amorphous InGaZnO4 (cooled at 270 K/ps), Ga atom (bonded to 4 O; 2.19 Å from the defect) at interstitial H (charge -1; as a hydroxyl; nearest metals Ga at 2.2 Å, In at 2.6 Å, In at 2.6 Å, Zn at 2.9 Å and In at 3.4 Å) by LAK on r2SCAN geometries (remark: such values missed their lab check; a learned potential made the glass; it may ionize in a larger cell; metals trap two of the electrons, and in HSE06 such forms are almost never as stable as charge +1; the sign means little, as η is near 1) => quadrupole interaction constant C_Q of the ⁷¹Ga nucleus -21.8 MHz